Computed values

1. AgYO₂ in P6₃/mmc: HSE06@PBE calculated Eg (direct) 4.402 eV